First-principles data

r2SCAN gives Ca2Ag3InAl4 [P-4m2, No. 115] an unscreened Drude ħω_p of 5.75 eV, a minimum unscreened ħω_p over polarizations of 5.15 eV, a lowest plasmon frequency of 11.83 eV, a plasmonic quality factor −ε_1/ε_2 at 633 nm of 0.28, an absorptance averaged over the solar spectrum in the opaque limit of 33 % and a visible light transmission (VLT) through a 10 nm film of 31 %. r2SCAN predicts that La2AuZn4Al3 [P-4m2, No. 115] has an unscreened Drude ħω_p of 4.60 eV, a minimum unscreened ħω_p over polarizations of 4.25 eV, a lowest plasmon frequency of 12.92 eV, a plasmonic quality factor −ε_1/ε_2 at 633 nm of 0.14, an absorptance averaged over the solar spectrum in the opaque limit of 40 % and a visible light transmission (VLT) through a 10 nm film of 23 %. r2SCAN gives Au3Sb [Pmmn, No. 59] an unscreened Drude ħω_p of 6.12 eV, a minimum unscreened ħω_p over polarizations of 5.47 eV, a lowest plasmon frequency of 9.86 eV, a plasmonic quality factor −ε_1/ε_2 at 633 nm of 0.93, an absorptance averaged over the solar spectrum in the opaque limit of 24 % and a visible light transmission (VLT) through a 10 nm film of 21 %. r2SCAN gives Pt2AlCrO8 [Immm, No. 71] an unscreened Drude ħω_p of 1.80 eV, a minimum unscreened ħω_p over polarizations of 1.61 eV, a lowest plasmon frequency of 1.16 eV, an optical transparency window width ΔE above the plasmon of 0.30 eV, an absorptance averaged over the solar spectrum in the opaque limit of 74 % and a visible light transmission (VLT) through a 10 nm film of 70 %.